Calculated properties

| crystal | case | method | largest F–Nb–Si bond angle [deg] |
|---|---|---|---|
| gaseous Nb(SiMe3)F4 | name: tetrafluoro(trimethylsilyl)niobium | ωB97X-D3(BJ) | 113 |